Computed values

sellaite (magnesium fluoride), (001) face, 6.0 Å film; PW91; E_vac − E_VBM 8.29 eV